Simulation summary

Compound & Space group & Theory & Result \\
\hline
GaInSSe & R3m & r2SCAN+rVV10 & CBM effective mass 0.14 m_e \\
CaKF3 & Pm-3m & PET-OMat-S (machine-learned potential) & isotropic shear modulus μ (Hill approximation) 25.18 GPa; Hill-averaged Young's modulus 64.33 GPa; elastic tensor component C11 105.4 GPa; elastic tensor component C12 19.53 GPa; elastic tensor component C44 17.35 GPa; ν (Hill average) 0.277 \\